First-principles data

Within PBE+D3(BJ), a freestanding sheet of InTe (indium monotelluride) (space group R3m, #160) (2L) is found to have an electron affinity of 4.0 eV. A (100) slab of FeTa2O6 (iron(II) tantalate) (space group P4_2/mnm, #136) (d_slab = 7.2 Å) was studied in r2SCAN meta-GGA, where its electron affinity equals 4.9 eV. Within DFT (PBE), HgNa2O2 (110) (space group I4/mmm, #139) (d_slab = 7.4 Å) is found to have an electron affinity of 2.8 eV. The (11-20) surface of In3NPAs (space group P3m1) (8.1 Å film) was studied in DFT (PBE), where its electron affinity equals 4.5 eV. A freestanding sheet of SSb2Te2 (space group R3m, #160) (1L) was studied in r2SCAN+rVV10 (remark: doubtful), where its electron affinity equals 4.9 eV. A freestanding sheet of Sb2Te3 (antimony telluride) (space group R-3m, #166) (3L) was studied in PBE+D3, where its electron affinity equals 3.5 eV. tetragonal germanium disulfide (110) (space group I-42d, #122) (d_slab = 13.8 Å) was studied in DFT (PBEsol), where its electron affinity equals 4.7 eV. Within DFT (PBE), L12 AlCu3 (111) (space group Pm-3m, #221) (d_slab = 4.3 Å) is found to have an electron affinity of 4.7 eV. Within optB88-vdW, Al5P3Sb2 (11-20) (space group R3m, #160) (d_slab = 4.1 Å) is found to have an electron affinity of 3.6 eV. AlO4ScZn (11-20) (space group R3m, #160) (d_slab = 6.4 Å) was studied in r2SCAN meta-GGA, where its electron affinity equals 2.6 eV. Within PBE+rVV10L, a freestanding sheet of 1T-tin diselenide (space group P-3m1, #164) (4L) is found to have an electron affinity of 5.3 eV. When SnSe2 (P-3m1) is measured, the electron affinity is 5.18 eV (n-type). A freestanding sheet of GeSe (germanium selenide) was studied in r2SCAN meta-GGA, where its electron affinity equals 3.3 eV. The (0001) surface of beta-Si3N4 (space group P63/m) (5.9 Å film) was studied in PBE0@PBE, where its electron affinity equals 3.1 eV. As measured, Si3N4 (amorphous) has an electron affinity of 2.1 eV. Within DFT (PBE), cubic rubidium selenide (110) (d_slab = 11.5 Å) is found to have an electron affinity of 1.8 eV. Within r2SCAN meta-GGA, a (10-10) slab of AlN (aluminum nitride) (d_slab = 13.5 Å) is found to have an electron affinity of 2.6 eV. In the lab, AlN (wurtzite, P63mc) shows an electron affinity of 1.9 eV (298 K). Within r2SCAN+rVV10, a freestanding sheet of tetragonal bismuth oxyiodide (space group P4/nmm, #129) (3L) is found to have an electron affinity of 4.7 eV.